amorphous Si₃₄Ge₈Se₅₈; r2SCAN+rVV10 (remark: a learned potential made the glass); harmonic heat capacity (500 K): 0.390 J/(g K); harmonic heat capacity (600 K): 0.395 J/(g K)